DFT results

- ZrTe2, ultrathin sheet, bilayer, parallel stacking, Te above subsurface Te: DFT (PBE) density of states within about 0.2 eV of the Fermi energy 0.313 states/eV per atom
- Y2GaN3 in P-3m1: PET-OMAD-S (machine-learned potential) VRH shear modulus G 38.90 GPa, VRH-averaged elastic modulus E 108.5 GPa, C11 281.6 GPa, C12 144.6 GPa, C13 94.69 GPa, C33 317.0 GPa